Relaxed structures from a DFT study of interstitial H near the interface of SiO2 on GaN(1-100)

They can include metastable forms and reference structures, such as a clean host or a free molecule. Learned potentials proposed many of the starting structures, and made any amorphous part.

A periodic cell (Ga80H5N80O70Si35, charge +2, net moment 1 μB), relaxed in r2SCAN:
270
Lattice="12.7344 0 0 0 10.3688 0 -0.7418 0.9081 25.2844" pbc="T T T"
N 10.907 4.712 0.422
Ga 10.917 2.736 0.589
N 4.57 4.831 0.627
Ga 1.389 8.033 0.623
N 10.867 9.894 0.627
N 1.478 10.024 0.611
Ga 1.414 2.787 0.695
N 7.719 4.599 0.715
N 1.4 4.737 0.678
Ga 10.936 7.944 0.662
Ga 7.746 8.014 0.686
Ga 4.601 2.871 0.801
Ga 4.555 8.06 0.826
N 4.631 10.008 0.831
Ga 7.742 2.686 0.937
N 7.708 9.986 0.896
Ga 12.53 0.226 1.487
Ga 9.348 5.354 1.544
Ga 12.488 5.414 1.473
N 12.518 2.174 1.574
Ga 2.972 5.463 1.597
N 9.346 7.301 1.629
N 12.546 7.362 1.603
Ga 9.361 0.199 1.708
Ga 2.998 0.266 1.696
N 9.418 2.142 1.717
N 2.993 2.215 1.689
Ga 6.174 5.411 1.651
N 2.919 7.403 1.683
N 6.17 7.355 1.687
Ga 6.161 0.252 1.833
N 6.123 2.189 1.83
Ga 12.522 2.791 3.409
N 9.365 4.742 3.418
N 2.982 4.776 3.441
N 12.516 4.752 3.354
Ga 12.537 7.976 3.428
N 12.538 9.939 3.372
Ga 2.981 2.821 3.502
Ga 9.389 2.791 3.508
N 6.168 4.77 3.498
Ga 9.362 7.94 3.458
Ga 2.947 7.991 3.505
Ga 6.175 7.967 3.519
N 2.978 9.947 3.505
N 9.369 9.897 3.512
Ga 6.167 2.821 3.601
N 6.166 9.915 3.609
Ga 1.361 5.387 4.331
Ga 10.957 5.38 4.34
Ga 1.361 0.208 4.358
Ga 4.556 0.206 4.444
Ga 7.792 0.187 4.435
Ga 10.975 0.183 4.367
N 7.797 2.145 4.442
N 10.974 2.138 4.411
N 1.367 2.162 4.378
Ga 4.562 5.402 4.39
Ga 7.79 5.382 4.38
N 1.361 7.336 4.418
N 4.552 7.345 4.42
N 7.779 7.324 4.421
N 10.963 7.327 4.395
N 4.554 2.158 4.453
Ga 1.375 2.776 6.205
Ga 10.956 2.772 6.226
N 1.374 4.731 6.194
N 4.582 4.736 6.239
N 7.798 4.726 6.232
N 10.952 4.725 6.203
Ga 10.962 7.95 6.227
Ga 1.375 7.957 6.241
Ga 4.563 7.958 6.25
Ga 7.785 7.952 6.245
N 1.376 9.912 6.211
N 10.961 9.902 6.218
Ga 4.576 2.783 6.258
Ga 7.803 2.775 6.255
N 4.564 9.908 6.269
N 7.789 9.902 6.264
N 2.968 2.125 7.132
N 6.194 2.127 7.143
Ga -0.208 5.36 7.132
Ga 2.967 5.364 7.107
Ga 6.199 5.362 7.118
N 6.17 7.308 7.149
Ga -0.202 10.537 7.136
Ga 2.96 10.542 7.128
Ga 6.181 10.541 7.122
Ga 9.383 10.54 7.149
N -0.201 2.121 7.158
N 9.383 2.128 7.201
Ga 9.385 5.356 7.16
N -0.195 7.309 7.207
N 2.962 7.314 7.188
N 9.382 7.306 7.177
Ga 2.986 2.75 8.937
Ga -0.223 2.754 8.966
Ga 6.228 2.763 8.95
Ga 9.383 2.756 9.032
N -0.214 4.705 8.993
N 2.976 4.706 8.959
N 6.227 4.71 8.972
N 9.4 4.705 9.03
Ga -0.193 7.926 9.044
Ga 2.962 7.935 9.022
Ga 6.177 7.931 8.967
Ga 9.386 7.934 8.999
N -0.214 9.876 8.984
N 2.968 9.883 8.978
N 6.189 9.878 8.95
N 9.372 9.891 8.994
N 1.387 2.077 9.839
N 4.616 2.087 9.806
Ga 4.607 5.348 9.789
Ga 1.377 5.364 9.848
Ga 4.599 10.503 9.811
Ga 7.81 5.326 9.931
N 4.57 7.289 9.925
N 7.772 7.274 9.877
Ga 1.369 10.484 9.868
Ga 7.761 10.54 9.86
Ga 10.95 10.523 9.912
N 7.775 2.128 9.963
N 10.971 2.118 9.994
Ga 10.969 5.322 9.994
N 10.964 7.273 9.997
N 1.395 7.298 10.056
Ga 4.673 2.742 11.593
Ga 1.351 2.782 11.606
N 4.642 4.675 11.609
N 1.361 4.714 11.684
Ga 7.76 7.942 11.655
N 1.369 9.792 11.734
N 4.596 9.838 11.655
N 7.73 9.888 11.666
N 10.948 9.854 11.736
Ga 7.781 2.747 11.811
Ga 10.99 2.75 11.838
N 7.845 4.69 11.82
Ga 4.586 7.903 11.758
Ga 10.943 7.901 11.816
N 10.985 4.697 11.902
Ga 1.372 7.859 11.965
N 3.004 2.051 12.185
Ga 2.99 10.522 12.35
Ga 3.021 5.242 12.374
Ga 6.2 5.292 12.616
N 6.204 7.242 12.628
Ga 6.172 10.457 12.649
Ga 9.329 10.487 12.601
N -0.072 2.037 12.68
N 6.144 2.057 12.728
N 9.381 2.051 12.68
N 9.287 7.34 12.683
Ga -0.209 10.454 12.661
Ga -0.146 5.258 12.852
Ga 9.386 5.368 12.858
N 3.067 7.193 12.891
N -0.236 7.229 13.012
H 9.394 2.306 13.671
H 2.991 10.344 13.987
O 5.918 4.36 14.158
O 5.945 9.473 14.177
O 9.025 9.707 14.193
Si 0.297 2.565 14.314
Si 5.708 2.786 14.287
O 0.484 4.175 14.274
O 3.199 5.024 14.287
Si 6.236 7.902 14.265
Si 9.12 8.113 14.282
O -0.254 9.615 14.269
O 4.132 2.318 14.492
O 9.654 5.059 14.637
Si 3.466 6.698 14.576
Si 12.089 8.092 14.583
H 2.373 4.691 14.701
O 1.647 1.796 14.912
O 7.702 7.536 14.896
Si 3.131 1.173 14.984
O 4.978 7.108 14.96
O 10.535 7.759 14.957
O 11.748 2.036 15.114
O 6.425 2.162 15.557
O 2.554 6.829 15.865
O 0.047 7.615 15.942
O 3.823 10.52 15.993
Si 9.434 4.759 16.216
O 7.956 4.121 16.378
Si 11.477 2.387 16.673
O 10.519 3.662 16.707
Si 7.346 2.693 16.78
O 8.453 1.542 16.866
O 0.176 2.743 17.318
O 9.568 5.961 17.291
O 10.886 1.105 17.451
Si 2.681 6.926 17.512
Si -0.028 7.943 17.54
Si 3.828 9.899 17.519
O 3.517 8.313 17.638
O 0.311 9.519 17.755
Si 9.401 1.152 18.101
O 1.192 7.03 18.108
O 2.638 10.82 18.083
O 6.592 2.812 18.169
O 3.358 5.605 18.16
O 11.32 7.593 18.255
O 5.223 10.107 18.278
Si 10.006 6.721 18.66
O 8.939 10.128 18.689
Si 1.283 10.293 18.796
Si 0.439 2.757 18.927
O 4.258 3.214 18.98
O 1.678 3.744 19.088
O 8.76 7.644 19.131
O 9.389 2.321 19.225
Si 3.146 4.356 19.223
O 0.671 1.245 19.453
Si 5.732 2.796 19.521
O 11.854 3.249 19.696
Si 8.49 9.077 19.824
O 1.769 9.194 19.833
Si 5.56 10.156 19.891
O 10.396 5.806 19.952
O 5.787 1.347 20.22
O 6.912 9.302 20.174
Si 10.541 2.556 20.355
O 6.336 3.782 20.631
O 4.259 9.683 20.742
O 3.31 4.782 20.758
O 3.252 7.322 20.797
O 10.911 1.09 20.912
Si 2.866 8.866 20.958
O 9.451 9.266 21.119
O 8.16 5.589 21.207
Si 9.739 5.234 21.331
O 5.518 6.153 21.3
O 9.959 3.627 21.404
Si 3.911 6.056 21.515
Si 6.683 5.048 21.551
O 12.053 9.089 21.719
Si 10.736 10.061 21.724
O 2.027 9.082 22.293
O 10.382 5.824 22.723
Si 0.514 9.297 22.834
O 6.663 4.742 23.148
O 3.465 5.91 23.07
O 0.307 10.892 23.141
O 10.538 10.501 23.253
O 2.639 0.888 23.844
O 8.22 11.052 23.82
O 5.437 11.07 23.885
O 8.274 6.604 23.974
Si 9.883 6.496 24.12
O 5.627 6.849 24.191
O 0.425 8.422 24.183
Si 9.751 1.061 24.271
Si 1.112 1.294 24.275
Si 6.893 5.871 24.279
O 10.092 2.627 24.354
O 0.808 2.857 24.376
Si 4.031 6.653 24.381
O 10.411 7.969 24.371
Si 6.868 1.181 24.535
Si 4.041 1.299 24.499
O 4.084 2.895 24.543
O 3.457 8.127 24.543
H 7.071 8.736 24.464
O 6.957 2.758 24.643
H 0.689 5.98 24.995

A periodic cell (Ga80H5N80O70Si35, charge -1), relaxed in r2SCAN:
270
Lattice="12.7344 0 0 0 10.3688 0 -0.7418 0.9081 25.2844" pbc="T T T"
N 10.876 4.68 0.4
Ga 10.908 2.71 0.578
N 1.387 4.733 0.642
N 4.552 4.851 0.563
Ga 10.928 7.909 0.615
Ga 1.391 8.026 0.634
N 10.858 9.867 0.619
N 1.479 10.013 0.592
Ga 1.405 2.778 0.655
N 7.686 4.605 0.673
Ga 7.746 8.015 0.657
Ga 4.593 2.891 0.767
Ga 4.55 8.072 0.803
N 4.627 10.023 0.804
Ga 7.738 2.696 0.922
N 7.705 9.991 0.868
Ga 12.525 0.22 1.477
Ga 9.322 5.352 1.524
Ga 12.474 5.405 1.452
N 12.518 2.171 1.55
Ga 6.152 5.43 1.616
Ga 2.962 5.47 1.569
N 9.339 7.299 1.6
N 6.167 7.374 1.65
N 12.533 7.356 1.573
Ga 9.355 0.198 1.699
Ga 2.996 0.283 1.68
N 9.408 2.143 1.703
N 2.987 2.233 1.654
N 2.928 7.411 1.668
Ga 6.157 0.268 1.811
N 6.112 2.207 1.796
N 12.512 4.77 3.324
N 12.54 9.957 3.35
Ga 12.522 2.809 3.395
N 2.981 4.801 3.405
N 9.352 4.762 3.389
Ga 9.359 7.958 3.44
Ga 12.531 7.993 3.409
Ga 2.977 2.848 3.481
Ga 9.383 2.811 3.5
N 6.156 4.797 3.453
Ga 2.953 8.017 3.494
Ga 6.173 7.995 3.493
N 9.363 9.917 3.497
N 2.982 9.975 3.479
Ga 6.159 2.849 3.577
N 6.163 9.944 3.577
Ga 1.361 5.418 4.318
Ga 10.953 5.406 4.325
Ga 1.365 0.238 4.353
Ga 4.558 0.242 4.437
Ga 7.783 0.22 4.429
Ga 10.975 0.21 4.36
N 1.37 2.194 4.352
N 4.551 2.196 4.427
N 7.783 2.179 4.416
N 10.973 2.167 4.384
Ga 4.559 5.436 4.376
Ga 7.774 5.413 4.363
N 1.363 7.369 4.383
N 4.56 7.38 4.391
N 7.77 7.356 4.386
N 10.96 7.354 4.361
Ga 1.382 2.824 6.198
Ga 7.785 2.821 6.248
Ga 10.961 2.816 6.217
N 1.384 4.778 6.162
N 4.585 4.784 6.204
N 7.779 4.773 6.197
N 10.955 4.771 6.17
Ga 1.389 8.004 6.227
Ga 4.578 8.009 6.237
Ga 7.774 7.999 6.229
Ga 10.97 7.993 6.211
N 10.97 9.949 6.194
N 1.39 9.961 6.185
N 4.573 9.959 6.245
N 7.778 9.951 6.244
Ga 4.575 2.833 6.251
N -0.194 2.177 7.127
N 2.974 2.184 7.114
N 6.184 2.184 7.139
Ga -0.198 5.413 7.128
Ga 2.977 5.421 7.109
Ga 6.188 5.416 7.131
Ga 9.374 5.408 7.131
N 2.988 7.372 7.142
N 6.173 7.367 7.143
N 9.373 7.358 7.112
Ga -0.185 10.589 7.138
Ga 2.973 10.6 7.137
Ga 6.176 10.596 7.146
Ga 9.383 10.593 7.135
N 9.375 2.179 7.152
N -0.183 7.363 7.158
Ga 2.991 2.824 8.945
N 2.996 4.776 8.929
Ga -0.195 2.822 8.963
Ga 6.198 2.827 8.976
Ga 9.374 2.818 9.002
N -0.193 4.777 8.964
N 6.205 4.779 8.964
N 9.377 4.765 8.963
Ga -0.157 7.986 9.029
Ga 3.004 8.012 9.002
Ga 6.181 8.001 8.995
Ga 9.39 8.001 8.953
N -0.176 9.943 8.957
N 2.996 9.96 8.955
N 6.18 9.952 8.961
N 9.375 9.958 8.955
N 1.403 2.155 9.824
N 4.597 2.172 9.841
N 7.772 2.193 9.932
N 10.963 2.177 9.908
Ga 1.41 5.446 9.878
Ga 4.59 5.426 9.853
Ga 7.805 5.391 9.921
Ga 10.953 5.409 9.935
N 7.796 7.344 9.85
N 4.589 7.376 9.949
N 10.949 7.354 9.873
Ga 1.41 10.561 9.906
Ga 4.583 10.58 9.888
Ga 7.774 10.604 9.865
Ga 10.975 10.585 9.884
N 1.466 7.385 9.959
Ga 1.421 2.84 11.611
Ga 4.589 2.833 11.645
N 1.436 4.783 11.665
N 4.606 4.79 11.654
Ga 7.839 8.006 11.652
Ga 11.038 7.973 11.746
N 1.431 9.926 11.723
N 4.577 9.944 11.703
N 10.977 9.937 11.684
N 7.765 9.955 11.662
Ga 7.759 2.818 11.8
Ga 10.98 2.82 11.755
N 7.828 4.76 11.779
N 10.922 4.751 11.771
Ga 4.616 8.007 11.825
Ga 1.416 7.992 11.925
N 2.996 2.2 12.505
N -0.171 7.263 12.541
N -0.124 2.12 12.587
N 9.374 2.116 12.627
Ga 3.016 5.414 12.63
Ga 6.189 5.365 12.631
N 6.297 7.317 12.603
Ga 6.176 10.526 12.648
Ga 9.378 10.548 12.583
N 6.131 2.125 12.703
Ga -0.164 5.41 12.661
N 9.389 7.398 12.658
Ga -0.174 10.499 12.665
Ga 2.994 10.586 12.694
Ga 9.397 5.424 12.805
N 3.161 7.375 13.067
H 9.406 2.396 13.609
Si 2.945 2.854 14.141
O 2.974 4.441 14.132
Si 0.08 2.782 14.199
O -0.131 4.364 14.173
O 6.042 4.399 14.168
O 6.13 9.522 14.176
O 9.244 9.743 14.187
H 2.934 10.241 14.172
Si 5.805 2.827 14.307
Si 6.416 7.947 14.253
Si 9.315 8.144 14.276
O -0.257 9.704 14.282
O 9.398 5.037 14.608
O 1.547 2.32 14.762
O 4.323 2.337 14.809
O 5.224 7.08 14.943
Si 3.648 7.513 14.852
O 7.881 7.597 14.885
H 0.448 7.303 14.969
O 10.678 7.729 15.022
O 11.685 2.002 15.054
Si 12.202 8.37 15.125
O 6.745 2.158 15.406
O 2.723 6.517 15.729
O 3.738 8.907 15.741
Si 9.338 4.745 16.186
Si 11.402 2.384 16.587
O 10.376 3.591 16.616
O 7.91 4.126 16.627
O -0.395 8.758 16.71
Si 7.292 2.66 16.835
O 8.253 1.412 17.144
O 0.045 2.87 17.278
O 9.635 5.93 17.264
Si 2.456 6.433 17.332
O 10.83 1.117 17.408
Si 3.663 9.127 17.358
O 2.425 10.174 17.523
O 0.878 6.583 17.658
O 6.256 2.845 18.046
O 3.059 5.084 17.986
O 3.253 7.685 17.977
Si -0.093 7.853 17.998
Si 9.402 0.974 18.149
O 4.938 9.568 18.296
O 9.23 9.828 18.622
O 11.307 7.332 18.697
Si 0.301 2.618 18.85
Si 9.965 6.461 18.751
Si 1.533 10.149 18.878
O 0.641 1.073 19.072
O 0.636 8.828 19.051
O 3.992 2.888 19.179
Si 2.947 4.104 19.27
O 8.731 7.375 19.258
O 9.292 2.001 19.405
O 1.464 3.552 19.372
Si 5.554 2.599 19.466
O 11.731 3.003 19.696
Si 8.597 8.889 19.773
Si 5.574 9.867 19.796
O 5.765 1.088 19.945
O 10.236 5.389 19.949
O 7.03 9.193 19.958
O 2.622 10.069 20.049
Si 10.498 2.302 20.442
O 6.129 3.535 20.668
O 3.194 4.811 20.687
O 3.201 7.373 20.717
O 11.011 0.871 20.961
Si 3.134 8.95 21.077
O 9.459 9.108 21.145
O 4.716 9.358 21.1
O 5.463 6.027 21.172
O 8.057 5.237 21.257
Si 9.642 4.931 21.382
Si 3.848 6.075 21.396
O 9.934 3.341 21.541
Si 6.523 4.841 21.528
O 12.056 8.898 21.814
Si 10.748 9.87 21.776
O 2.039 8.979 22.25
O 10.311 5.649 22.712
Si 0.558 9.192 22.847
O 3.453 5.972 22.983
O 0.324 10.791 23.136
O 6.44 4.692 23.153
O 10.526 10.39 23.287
O 2.646 0.876 23.808
O 8.223 11.049 23.79
O 8.229 6.497 23.881
O 5.442 11.097 23.866
Si 9.836 6.404 24.08
O 5.614 6.889 24.144
Si 1.108 1.25 24.248
Si 6.822 5.838 24.227
O 0.482 8.343 24.213
Si 9.759 1.018 24.26
O 10.123 2.578 24.349
O 0.79 2.814 24.34
Si 4.014 6.685 24.313
O 10.367 7.883 24.326
H 7.11 8.728 24.435
Si 6.879 1.189 24.515
Si 4.038 1.308 24.477
O 4.067 2.904 24.51
O 3.457 8.163 24.505
O 7.001 2.764 24.625
H 0.672 5.997 24.967
